Formula, Symmetry, Functional, Result
tetragonal Y4Ru3In, P4/mmm, DFT (r2SCAN), average atomic basin volume of yttrium from Bader analysis 15.1 Å^3; average atomic basin volume of ruthenium from Bader analysis 27.2 Å^3; average atomic basin volume of indium from Bader analysis 27.4 Å^3
monoclinic NbVO4, C2, r2SCAN+U, average atomic basin volume of niobium from Bader analysis 9.1 Å^3; average atomic basin volume of vanadium from Bader analysis 8.2 Å^3; average atomic basin volume of oxygen from Bader analysis 14.0 Å^3
orthorhombic PbTi2O5, Pmmn, DFT (r2SCAN), average atomic basin volume of lead from Bader analysis 20.2 Å^3; average atomic basin volume of titanium from Bader analysis 7.8 Å^3; average atomic basin volume of oxygen from Bader analysis 14.9 Å^3
NiRhPtSn, F-43m, DFT (r2SCAN), average atomic basin volume of nickel from Bader analysis 11.0 Å^3; average atomic basin volume of rhodium from Bader analysis 16.1 Å^3; average atomic basin volume of platinum from Bader analysis 18.5 Å^3; average atomic basin volume of tin from Bader analysis 13.9 Å^3